First-principles data

## Rh₂SiBi (Pmc2₁)
DFT (r2SCAN) results
elastic constant (C11): 198 GPa
elastic constant (C12): 116 GPa
elastic constant (C13): 115 GPa
elastic constant (C22): 203 GPa
elastic constant (C23): 98.9 GPa
elastic constant (C33): 216 GPa

## CoV₁₁ (Immm)
DFT (r2SCAN) results
elastic constant (C11): 259 GPa
elastic constant (C12): 120 GPa
elastic constant (C13): 192 GPa
elastic constant (C22): 298 GPa
elastic constant (C23): 138 GPa
elastic constant (C33): 236 GPa

## TiRu5Al4 (P4/mmm)
DFT (r2SCAN) results
elastic constant (C11): 366 GPa
elastic constant (C12): 153 GPa
elastic constant (C13): 151 GPa
elastic constant (C33): 369 GPa
elastic constant (C44): 113 GPa
elastic constant (C66): 125 GPa

## SrCu2(BO3)2 (I-42m)
DFT (r2SCAN) results
elastic constant (C11): 242 GPa
elastic constant (C12): 83.1 GPa
elastic constant (C13): 38.0 GPa
elastic constant (C33): 66.0 GPa
elastic constant (C44): 7.4 GPa
elastic constant (C66): 94.5 GPa
measured: C11 258 GPa (tetragonal, low temperature)

## NbCa₅N₅ (Cm)
DFT (r2SCAN) results
elastic constant (C11): 149 GPa
elastic constant (C12): 61.3 GPa
elastic constant (C13): 58.8 GPa
elastic constant (C22): 161 GPa
elastic constant (C23): 58.0 GPa
elastic constant (C33): 174 GPa

## Sn₄IrLi (I4/mcm)
DFT (r2SCAN) results
elastic constant (C11): 177 GPa
elastic constant (C12): 39.5 GPa
elastic constant (C13): 32.8 GPa
elastic constant (C33): 159 GPa
elastic constant (C44): 45.0 GPa
elastic constant (C66): 61.7 GPa

## Pt₆TiHf (P4/mmm)
DFT (r2SCAN) results
elastic constant (C11): 378 GPa
elastic constant (C12): 193 GPa
elastic constant (C13): 193 GPa
elastic constant (C33): 378 GPa
elastic constant (C44): 141 GPa
elastic constant (C66): 141 GPa

## GaPt₂Ge (P2₁/m)
DFT (r2SCAN) results
elastic constant (C46): -1.8 GPa

## Zn₄Cu₅Pd (C2/m)
DFT (r2SCAN) results
elastic constant (C44): 80.5 GPa
elastic constant (C55): 27.4 GPa
elastic constant (C66): 71.9 GPa
elastic constant (C15): 17.7 GPa
elastic constant (C25): 5.9 GPa
elastic constant (C35): -22.6 GPa

## CdSe₂O₅ (C2/c)
DFT (r2SCAN) results
elastic constant (C46): 8.7 GPa

## Zn₃AuRh₂Zr₃ (P6̄2m)
DFT (r2SCAN) results
elastic constant (C11): 219 GPa
elastic constant (C12): 113 GPa
elastic constant (C13): 127 GPa
elastic constant (C33): 161 GPa
elastic constant (C44): 64.3 GPa

## Pd₃NiTi₂HfAs₄ (Pm)
DFT (r2SCAN) results
elastic constant (C44): 62.3 GPa
elastic constant (C55): 59.6 GPa
elastic constant (C66): 68.9 GPa
elastic constant (C15): 1.8 GPa
elastic constant (C25): 0.9 GPa
elastic constant (C35): 7.6 GPa

## Sr₂VO₉P₂ (Cc)
r2SCAN+U results
elastic constant (C44): 59.2 GPa
elastic constant (C55): 76.2 GPa
elastic constant (C66): 39.3 GPa
elastic constant (C15): -17.7 GPa
elastic constant (C25): 5.1 GPa
elastic constant (C35): 2.7 GPa

## MgSn2Se4 (C2)
r2SCAN+rVV10 results
elastic constant (C44): 2.2 GPa
elastic constant (C55): 11.6 GPa
elastic constant (C66): 15.6 GPa
elastic constant (C15): -1.4 GPa
elastic constant (C25): -2.4 GPa
elastic constant (C35): 5.6 GPa

## O-form phosphorus pentoxide
DFT (r2SCAN) results
elastic constant (C11): 115 GPa
elastic constant (C12): 41.2 GPa
elastic constant (C13): 35.5 GPa
elastic constant (C22): 159 GPa
elastic constant (C23): 11.7 GPa
elastic constant (C33): 35.9 GPa

## PtRh₃B₂ (Pm)
DFT (r2SCAN) results
elastic constant (C11): 269 GPa
elastic constant (C12): 218 GPa
elastic constant (C13): 239 GPa
elastic constant (C22): 325 GPa
elastic constant (C23): 197 GPa
elastic constant (C33): 366 GPa

## Sc3Rh4Zn (R-3m)
DFT (r2SCAN) results
elastic constant (C11): 245 GPa
elastic constant (C12): 116 GPa
elastic constant (C13): 112 GPa
elastic constant (C33): 246 GPa
elastic constant (C44): 65.1 GPa
elastic constant (C14): 0.1 GPa

## ZnPd₈As₂ (Cm)
DFT (r2SCAN) results
elastic constant (C46): 2.0 GPa

## Ta₂FeZn₂O₈ (C2/c)
r2SCAN+U results
elastic constant (C11): 197 GPa
elastic constant (C12): 114 GPa
elastic constant (C13): 81.5 GPa
elastic constant (C22): 252 GPa
elastic constant (C23): 125 GPa
elastic constant (C33): 248 GPa

## InRhRuZr (F4̄3m)
DFT (r2SCAN) results
elastic constant (C11): 308 GPa
elastic constant (C12): 132 GPa
elastic constant (C44): 100 GPa

## SnAlHf₂ (P2₁/m)
DFT (r2SCAN) results
elastic constant (C44): 111 GPa
elastic constant (C55): 31.3 GPa
elastic constant (C66): 46.5 GPa
elastic constant (C15): -11.4 GPa
elastic constant (C25): 7.9 GPa
elastic constant (C35): -22.2 GPa

## Ti3Zn7 (C2/m)
DFT (r2SCAN) results
elastic constant (C44): 79.8 GPa
elastic constant (C55): 37.1 GPa
elastic constant (C66): 66.9 GPa
elastic constant (C15): 10.6 GPa
elastic constant (C25): 15.1 GPa
elastic constant (C35): -33.9 GPa

## C7H4S3 (C2/c)
r2SCAN+rVV10 results
elastic constant (C46): -1.2 GPa

## NbEuNaKO₅ (P4/nmm)
DFT (r2SCAN) results
elastic constant (C11): 191 GPa
elastic constant (C12): 37.8 GPa
elastic constant (C13): 47.6 GPa
elastic constant (C33): 115 GPa
elastic constant (C44): 32.1 GPa
elastic constant (C66): 33.8 GPa